{"formula": "rhombohedral Mo4Ta", "sg": "R-3m, No. 166", "case": "(0001) surface plane, film thickness 13.7 Å", "xc": "GGA-PBEsol", "electron work function [eV]": 4.06}
{"formula": "NiAs", "case": "(10-10)-cut slab, with a thickness of about 9 Å", "xc": "r2SCAN+rVV10", "electron work function [eV]": 5.05}
{"formula": "cubic ReSTe", "sg": "F-43m, No. 216", "case": "(001) surface plane, film thickness 15.2 Å", "xc": "GGA-PBE", "electron work function [eV]": 4.71}
{"formula": "CuNiCo", "case": "(100)-cut slab, ~12 Å thick ({0001} of the parent hexagonal lattice), outermost Co replaced by Ru", "xc": "GGA-PBEsol", "electron work function [eV]": 5.48}
{"formula": "hexagonal WAs", "sg": "P63mc, No. 186", "case": "(10-10) surface plane, film thickness 7.9 Å", "xc": "revPBE", "electron work function [eV]": 4.37}
{"formula": "HfTe3", "case": "2D form", "xc": "GGA-PBE", "electron work function [eV]": 4.99}
{"formula": "Zr", "case": "(0001)-cut slab, about 13 Å thick, with niobium in place of the outermost zirconium", "xc": "GGA-PBEsol", "electron work function [eV]": 4.41}
{"formula": "theta-Ga2Cu", "sg": "P4/mmm, No. 123", "case": "(001) surface plane, film thickness 17.3 Å", "xc": "GGA-PBEsol", "electron work function [eV]": 4.74}
{"formula": "Re3N", "sg": "P-6m2", "case": "(11-20) surface, 7.0 Å film", "xc": "LDA", "electron work function [eV]": 5.03}
{"formula": "Bi3SbSe3Te3", "case": "iodine at the selenium position (next to 3 Bi) in a sheet, 1 in every 6 substituted", "xc": "HSE", "electron work function [eV]": 4.37}
{"formula": "FeNiB2", "sg": "Pmn21", "case": "(010) surface, 5.2 Å film", "xc": "GGA-PBEsol", "electron work function [eV]": 4.59}
{"formula": "fcc Ti", "case": "(001) surface plane, film thickness 8.2 Å", "measured": "Ti (P63/mmc): work function 4.33 eV (approximate)", "xc": "WC", "electron work function [eV]": 4.06}
{"formula": "orthorhombic ZnPdSc", "sg": "Cmcm, No. 63", "case": "(100) surface plane, film thickness 8.5 Å", "xc": "GGA-PBEsol", "electron work function [eV]": 4.07}
{"formula": "monoclinic Sn6Ge3PbSi2", "sg": "C2, No. 5", "case": "(100) surface plane, film thickness 6.6 Å", "xc": "GGA-PBE", "electron work function [eV]": 4.59}
{"formula": "monoclinic CuAgHf4", "sg": "C2/m, No. 12", "case": "(100) surface plane, film thickness 17.0 Å", "xc": "LDA", "electron work function [eV]": 3.56}
{"formula": "monoclinic In2Sc3N5", "sg": "C2/m, No. 12", "case": "(100) surface plane, film thickness 18.4 Å", "xc": "GGA-PBEsol", "electron work function [eV]": 5.11}
{"formula": "orthorhombic NiCoW2", "sg": "Pmmm, No. 47", "case": "(110) surface plane, film thickness 4.3 Å", "xc": "AM05", "electron work function [eV]": 4.45}
{"formula": "NiRu", "sg": "P4/mmm", "case": "(110) surface, 9.0 Å film", "xc": "r²SCAN", "electron work function [eV]": 4.85}
{"formula": "tetragonal NbP", "sg": "I41md, No. 109", "case": "(110) surface plane, film thickness 3.5 Å", "xc": "LDA", "electron work function [eV]": 4.59}
{"formula": "HfTiSi4", "sg": "Amm2", "case": "(010) surface, 3.6 Å film", "xc": "GGA-PBE", "electron work function [eV]": 4.58}
{"formula": "PdAu", "case": "(11-20) film, about 8 Å thick ({110} on the underlying cubic axes), with Pt for the outermost Pd", "xc": "RPBE", "electron work function [eV]": 5.05}
{"formula": "orthorhombic NiTiGe2", "sg": "Pmn21, No. 31", "case": "(110) surface plane, film thickness 9.8 Å", "xc": "GGA-PBEsol", "electron work function [eV]": 4.55}
{"formula": "rock-salt TiN", "sg": "Fm-3m", "case": "(001) surface, 16.8 Å film", "measured": "TiN (Fm-3m): work function 4.7 eV", "xc": "GGA-PBEsol", "electron work function [eV]": 2.96}
{"formula": "cubic Ag2Ru", "sg": "Fm-3m, No. 225", "case": "(111) surface plane, film thickness 14.4 Å", "xc": "GGA-PBE", "electron work function [eV]": 4.81}